Calculated properties

Within vdW-DF2, the Ir₃Si(101) surface [I4/mcm, no. 140] (thickness t = 10.9 Å) is found to have a work function of 5.1 eV.